DFT results

Mo2W2S4Se3Te (Pm), 2:2 superlattice by r²SCAN+D3(BJ) -> volume 19.8 Å3/atom